Calculated properties

When Sb replacing N (SbN) in wurtzite GaN (P63mc) (charge 0, atom: N with 4 Ga at 1.96 to 1.97 Å, 5.1 Å from the defect) is calculated with r2SCAN, the net Bader charge on N in the ground state is -1.63 e and the change in N Bader charge relative to the perfect crystal is -0.02 e.
When an adlayer of atomic Cl on Rh(211) (1.07 nm² cell) is calculated with rev-vdW-DF2 (remark: the surface itself rearranges), the Φ(θ = 11.2 nm⁻²) is 6.29 eV, the average QTAIM (Bader) charge per adsorbate at 11.2 nm⁻² is -0.32 e, the Φ(θ = 12.2 nm⁻²) is 6.69 eV, the average QTAIM (Bader) charge per adsorbate at 12.2 nm⁻² is -0.31 e, the Φ(θ = 13.1 nm⁻²) is 6.22 eV and the average QTAIM (Bader) charge per adsorbate at 13.1 nm⁻² is -0.31 e.
We ran RPBE on rescaled rev-vdW-DF2 geometries on Ru in place of one Si atom 4.2 Å below the Si-terminated MnP-type RhSi(011) surface (axes b < a < c) (remark: the same calculation in rev-vdW-DF2 missed its lab check on pure metals) and found that its formation energy of substitutional Ru on the Si site (referenced to the elemental solids) is 3.82 eV.
We ran r²SCAN+rVV10//rev-vdW-DF2 on the surface reaction BH2Cl_ads → BH2_ads + Cl_ads on single-crystal Ir(111) (remark: not checked against measurements) and found that its reaction energy for separately adsorbed reactants and products is -0.38 eV.
When HCl* + * → Cl* + H* on Al-terminated Al3Ta(110), with * a surface site is calculated with harmonic transition-state theory on optB88-vdW//rev-vdW-DF2 (remark: the same calculation in rev-vdW-DF2 missed its lab check on barriers; a lower minimum than the products' lies just after the saddle), the log10 of the reverse rate constant in s⁻¹ at 300 °C, per site at unit coverages is 0.7.
When a Zn atom (with a share of the trapped electrons; neighbours O at 1.94, 1.99 and 2.03 Å; nearest metal In at 2.56 Å; 1.8 Å from the defect) at an O vacancy (charge 0; the missing O was bonded to 2 In and 2 Zn; nearest metals Zn at 1.8 Å, In at 1.9 Å, Zn at 2.2 Å, In at 2.5 Å and In at 2.9 Å) in amorphous In-Ga-Zn oxide (In:Ga:Zn = 2:1:2) is calculated with r2SCAN (remark: not checked against measurements; a learned potential made the glass; it may ionize in a larger cell; with the core hole its sign may differ), the initial-state Zn 1s core-level shift (CLS) from the mean Zn binding energy in the defect-free film is 0.80 eV and the initial-state contribution to the Zn 1s binding energy shift, referenced to the same atom with no defect present is 0.77 eV.
We ran RPBE ΔSCF on r²SCAN+rVV10 geometries on a surface Ti atom (bonded to 5 N, and to I of the adsorbate; 0.1 Å below the adsorbate-free surface's top heavy atom) beside intact adsorbed EtI on bare TiN (100) substrate (coverage 0.86 × 10¹⁴ cm⁻²) (remark: its lab check passed, but had no case like this; its calibration, in a metal, may not carry over) and found that its Ti 2p3/2 core-level binding energy relative to EF (calibrated against one experimental peak) is 454.82 eV.
When interstitial N in NiSi2 (Fm-3m) is calculated with PBEsol (remark: not checked against measurements; the real crystal may never be dilute in its defects), the formation energy above that of the most favorable N site, at the Ni-rich extreme where the formation energy of a native defect falls to zero is 0.00 eV, the formation energy above that of the most favorable N site, at the Si-rich extreme where the formation energy of a native defect falls to zero is 1.15 eV and the E_f − E_f,min for N sites at mid-range chemical potentials is 0.44 eV.
We ran r²SCAN+rVV10//rev-vdW-DF2 on the reaction 3 IrCp(CO)2(g) + 5 SiH4(g) → Ir3Si5(s) + 3 CpH(g) + 6 CO(g) + 17/2 H2(g) (remark: this method missed its lab check, putting depositions too far uphill) and found that its electronic energy change of the reaction, ΔE is -2.31 eV, its free energy of reaction, ΔGr, at 200 °C and a partial pressure of 1 bar for each gas is -8.18 eV, its free energy of reaction, ΔGr, at 300 °C and a partial pressure of 1 bar for each gas is -9.31 eV and its free energy of reaction, ΔGr, at 400 °C and a partial pressure of 1 bar for each gas is -10.45 eV.
When the etch step *Hf + *OH + HCl(g) → *Hf-Cl + H2O(g) (HCl turning OH into H2O) on monoclinic HfO2(001) after amination, with 3.8 bridging NH2 and 3.8 bridging OH per nm² (in-plane supercell area: 1.06 nm2) is calculated with transition-state theory on rev-vdW-DF2//r²SCAN+rVV10 (remark: not checked against measurements; the products lie above the transition state; the surface is metastable, as it has a lower form), the log10(rate/s⁻¹) per free site, from the gas at 1 Torr and 25 °C is 4.9, the log10(rate/s⁻¹) per free site, from the gas at 1 Torr and 250 °C is 3.8, the log10(rate/s⁻¹) per free site, from the gas at 1 Torr and 600 °C is 3.4, the log10(k/s⁻¹) from the adsorbed state at 25 °C is 10.9 and the log10(k/s⁻¹) from the adsorbed state at 250 °C is 11.3.
When V_O near the a-SiO2/a-InGaZnO4 interface (6.4 Å into the amorphous InGaZnO4 from interface 1, total charge +2, reaction: H in the O vacancy + H on a nearby anion → the vacancy + H2) is calculated with r2SCAN (remark: one path at one site in one model; not checked against measurements), the activation energy of the reverse reaction is 0.39 eV.
When a 4-atom Ir cluster on α-cristobalite SiO2(101) with 4.9 single silanols per nm² is calculated with r²SCAN+rVV10 (remark: this method missed its lab check; reactions weren't searched for, so a lower one may exist), the ΔE (surface-bond-breaking vs lowest-energy intact configuration) is -0.48 eV.